{"formula": "SrCdF4", "sg": "P4/mmm", "xc": "r²SCAN", "volume [Å³ per atom]": 14.5}